DFT results

Within GGA-PBEsol, RbAgHfF6 [No. 149] is found to have a bulk modulus B0 of 21 GPa.